{"compound": "N_O with added H near the a-Al2O3/a-InGaZnO4 interface", "system": "6.6 Å into the amorphous InGaZnO4 from interface 2", "method": "HSE06", "remark": "one site in one model; one charge is only metastable; the glass itself may hold the carrier; includes a wider rearrangement of the stack; its depth differs with its charge; this method missed its lab check", "(+2/+1) charge transition level above the VBM of amorphous InGaZnO4 [eV]": 2.68}
{"compound": "In interstitial at the a-SiO2/a-InGaZnO4 interface, structural model 2", "system": "0.6 Å into the amorphous SiO2 from interface 1, bonded to 6 O at charge +3, bonded to 6 O at charge +1", "method": "r2SCAN", "remark": "one site in one model; one charge is only metastable; includes a wider rearrangement of the stack; not converged with the cell's size; the same calculation in HSE06 missed its lab check", "(+3/+2) charge transition level above the VBM of amorphous InGaZnO4 [eV]": 2.21, "(+3/+1) charge transition level above the VBM of amorphous InGaZnO4 [eV]": 1.58}
{"compound": "V_Ga decorated with H near the a-HfO2/a-InGaZnO4 interface", "system": "1.0 Å into the amorphous InGaZnO4 from interface 1", "method": "HSE06", "remark": "one site in one model; a metastable level; the glass itself may hold the carrier; includes a wider rearrangement of the stack; an unsure charge correction; its depth differs with its charge; this method missed its lab check", "(+2/+1) charge transition level above the VBM of amorphous InGaZnO4 [eV]": 0.78}